tetragonal La2Pt4Al3Si [P-4m2], point defect Ni_Pt (site 1 of 3), 1 in 16 by r²SCAN+rVV10 -> D(E) averaged from about 0.4 eV below to about 0.4 eV above EF 0.569 states/eV per atom
cubic Cu6SnO8 [Fm-3m], neutral point defect V_Cu, 30-atom cell by PBEsol+D3(BJ) -> D(E) averaged from about 0.4 eV below to about 0.4 eV above EF 0.431 states/eV per atom
orthorhombic CoFeNiO4 [Imma] by r2SCAN -> D(E) averaged from about 0.4 eV below to about 0.4 eV above EF 0.140 states/eV per atom, spin polarization around the Fermi energy -34.25 %, maximum site-projected spin moment 3.784 μB
inverse Heusler Mn2CoGa [F-43m], Cr substituting for Mn (next to 4 Co and 4 Mn), 1 in 16 by PBEsol (remark: doubtful) -> D(E) averaged from about 0.4 eV below to about 0.4 eV above EF 0.575 states/eV per atom, spin polarization around the Fermi energy 59.86 %, net μ_spin per cell 15.27 μB, maximum site-projected spin moment 2.616 μB
BaEuFe2O5 [P4/mmm], neutral Fe vacancy, 36-atom cell by r2SCAN (remark: not the ground state) -> D(E) averaged from about 0.4 eV below to about 0.4 eV above EF 0.304 states/eV per atom, spin polarization around the Fermi energy 27.28 %, net μ_spin per cell 55.97 μB, maximum site-projected spin moment 6.259 μB
A15 Ta3Sn, point defect Cu_Ta, 1 in 24 by r2SCAN -> D(E) averaged from about 0.4 eV below to about 0.4 eV above EF 0.769 states/eV per atom
cubic IrPtGe [F-43m], neutral point defect Ge_Pt, 24-atom cell by LDA -> D(E) averaged from about 0.4 eV below to about 0.4 eV above EF 0.285 states/eV per atom
tetragonal HfMoSb [I4/mmm], neutral point defect Mo_Hf, 30-atom cell by rSCAN -> D(E) averaged from about 0.4 eV below to about 0.4 eV above EF 0.414 states/eV per atom
monoclinic Fe7Pt3Ni2 [P2/m] by N12 -> D(E) averaged from about 0.4 eV below to about 0.4 eV above EF 1.013 states/eV per atom, spin polarization around the Fermi energy -36.43 %, maximum site-projected spin moment 2.609 μB
SrCuO2 [Cmcm], Al substituting for Cu, 1 in 8 by r²SCAN+rVV10 -> D(E) averaged from about 0.4 eV below to about 0.4 eV above EF 0.221 states/eV per atom
hexagonal Pt13Ag3 [P-6m2], neutral point defect V_Ag (site 1 of 2), 48-atom cell by HSE06 -> D(E) averaged from about 0.4 eV below to about 0.4 eV above EF 0.747 states/eV per atom
CsCl-type TmCd [Pm-3m], Sn substituting for Cd, 1 in 16 by PBEsol -> D(E) averaged from about 0.4 eV below to about 0.4 eV above EF 3.808 states/eV per atom, spin polarization around the Fermi energy -84.11 %, net μ_spin per cell 20.71 μB, maximum site-projected spin moment 1.299 μB
La2Ir3CuP4 [P-4m2], neutral La vacancy, 30-atom cell by PBEsol -> D(E) averaged from about 0.4 eV below to about 0.4 eV above EF 0.485 states/eV per atom
orthorhombic IrPdGe2 [Pmn2_1], neutral point defect B_i, 32-atom cell by optPBE-vdW -> D(E) averaged from about 0.4 eV below to about 0.4 eV above EF 0.310 states/eV per atom
tetragonal Ti2In3 [P4/m], point defect Zr_Ti, 1 in 12 by PBEsol -> D(E) averaged from about 0.4 eV below to about 0.4 eV above EF 0.657 states/eV per atom
Ti4InSn [P-6m2] by LDA -> D(E) averaged from about 0.4 eV below to about 0.4 eV above EF 1.124 states/eV per atom
skutterudite BaPt4Ge12, point defect Ag_Pt, 1 in 8 by r2SCAN -> D(E) averaged from about 0.4 eV below to about 0.4 eV above EF 0.455 states/eV per atom
Hf4Cr3C2N5 [R3m], S substituting for N (site 1 of 5), 20% S by TASK -> D(E) averaged from about 0.4 eV below to about 0.4 eV above EF 0.400 states/eV per atom, spin polarization around the Fermi energy 63.80 %, net μ_spin per cell 9.341 μB, maximum site-projected spin moment 3.434 μB
hexagonal La5Sb3Br [P6_3/mcm], neutral point defect V_Sb, 36-atom cell by v2-sregTM -> D(E) averaged from about 0.4 eV below to about 0.4 eV above EF 0.850 states/eV per atom
tetragonal Sr2RhCoSi2 [P-4m2], neutral point defect V_Co, 24-atom cell by HSE06 -> D(E) averaged from about 0.4 eV below to about 0.4 eV above EF 0.494 states/eV per atom
monoclinic Y5HfP6 [C2/m], point defect S_P (site 1 of 2), 1 in 18 by PBEsol (remark: doubtful: the average over energy may be far from the value at the Fermi level itself, and can even change the other way) -> D(E) averaged from about 0.4 eV below to about 0.4 eV above EF 0.209 states/eV per atom
orthorhombic Y7Au2Te2 [Imm2], neutral point defect V_Te (8-fold site), 33-atom cell by r²SCAN+SOC -> D(E) averaged from about 0.4 eV below to about 0.4 eV above EF 0.885 states/eV per atom
tetragonal Al [I4/mmm], point defect Sb_Al, 1 in 36 by r²SCAN+SOC -> D(E) averaged from about 0.4 eV below to about 0.4 eV above EF 0.364 states/eV per atom
orthorhombic CaTi2O4 [Cmcm], point defect P_Ti, 8.33% P by HSE06 -> D(E) averaged from about 0.4 eV below to about 0.4 eV above EF 0.107 states/eV per atom
monoclinic V7W2Mo2 [C2/m] by optPBE-vdW -> D(E) averaged from about 0.4 eV below to about 0.4 eV above EF 1.126 states/eV per atom
monoclinic YCuAl2 [C2/m], neutral point defect O_i, 36-atom cell by HSE06 -> D(E) averaged from about 0.4 eV below to about 0.4 eV above EF 0.377 states/eV per atom
trigonal TiCo2NiSi5 [P3m1] by PBEsol -> D(E) averaged from about 0.4 eV below to about 0.4 eV above EF 0.425 states/eV per atom
hexagonal La2Pt3Sn [P6_3/mmc] by MS0 -> D(E) averaged from about 0.4 eV below to about 0.4 eV above EF 0.700 states/eV per atom
rhombohedral Ag3Cu4 [R3], point defect Pd_Cu (site 1 of 2), 1 in 16 by PBEsol -> D(E) averaged from about 0.4 eV below to about 0.4 eV above EF 0.291 states/eV per atom
tetragonal Sc2Ir5P2 [P4/mmm], point defect Au_Ir (14-fold site), 1 in 20 by HSE06 -> D(E) averaged from about 0.4 eV below to about 0.4 eV above EF 0.201 states/eV per atom
monoclinic FeCo8Ni [Pm], point defect Zn_Fe, 1 in 4 by r2SCAN -> D(E) averaged from about 0.4 eV below to about 0.4 eV above EF 0.808 states/eV per atom, spin polarization around the Fermi energy -69.23 %, net μ_spin per cell 67.43 μB, maximum site-projected spin moment 2.899 μB
cubic HfRu2Ge [Fm-3m], point defect Al_Ge, 1 in 8 by r2SCAN -> D(E) averaged from about 0.4 eV below to about 0.4 eV above EF 0.223 states/eV per atom